Al2As3Ga4P3 (No. 1) by r2SCAN -> directionally averaged hole effective mass (harmonic mean) 0.225 mₑ
GaN2Y (No. 156) by PBE (remark: doubtful) -> directionally averaged hole effective mass (harmonic mean) 2.268 mₑ
As4In5P (No. 8) by r²SCAN+D4 (remark: doubtful: the gap is so narrow that the bands may be inverted) -> directionally averaged hole effective mass (harmonic mean) 0.052 mₑ
BaO6SrTi2 (No. 123), sheared by +4.5% between the [110] and [001] axes by GLLB-SC (remark: doubtful) -> directionally averaged hole effective mass (harmonic mean) 1.358 mₑ
NbO4Y (No. 115), P = 6 GPa by revPBE (remark: doubtful: the k-points may have missed a band edge, or a crossing of bands) -> directionally averaged hole effective mass (harmonic mean) 1.585 mₑ
Ga2SeS (P63mc), -1.5% biaxial strain in the (0001) plane, other dimensions held by r²SCAN+D3(BJ) -> directionally averaged hole effective mass (harmonic mean) 0.402 mₑ, energy relative to the unstrained structure 5.319 meV/atom, ⟨σ_∥⟩ (tension positive) -2.325 GPa
ScAl2GaO6 (R3), +3.38% shear strain between [1-100] and [0001] by r2SCAN (remark: doubtful) -> directionally averaged hole effective mass (harmonic mean) 3.876 mₑ
SnPtS4 (P2/m) by optB86b-vdW -> directionally averaged hole effective mass (harmonic mean) 0.487 mₑ
TiO2 (Fd-3m), -2.4% biaxial strain in the (001) plane by GFN1-xTB (tight binding) (remark: doubtful) -> directionally averaged hole effective mass (harmonic mean) 2.213 mₑ [measured: unstrained TiO2 (anatase, I41/amd): hole mass = 0.8 m_e (298 K)]
Ba2O6TiZr (No. 123), [001] axis strained uniaxially by +4.5% by PBEsol (remark: doubtful) -> directionally averaged hole effective mass (harmonic mean) 1.334 mₑ
AlAsBN (No. 187) by LDA (remark: doubtful) -> directionally averaged hole effective mass (harmonic mean) 0.222 mₑ
AsGa2P (No. 156) by PBE -> directionally averaged hole effective mass (harmonic mean) 0.136 mₑ
GeMg2O6Si (No. 146) by PBE+U -> directionally averaged hole effective mass (harmonic mean) 2.264 mₑ
Cu2PbO2 (C2/c), -1.5% biaxial strain in the (001) plane by PBE (remark: doubtful) -> directionally averaged hole effective mass (harmonic mean) 1.414 mₑ
GeS2Sn (No. 8) by revPBE -> directionally averaged hole effective mass (harmonic mean) 0.176 mₑ, G_Hill 18.36 GPa, modulus of elasticity (Hill average) 45.52 GPa, Poisson's ratio (Voigt–Reuss–Hill average) 0.239, polycrystalline longitudinal elastic wave velocity v_l 3.515 km/s
GeMgO2 (No. 36), [010] axis strained uniaxially by -0.75% by LDA -> directionally averaged hole effective mass (harmonic mean) 0.941 mₑ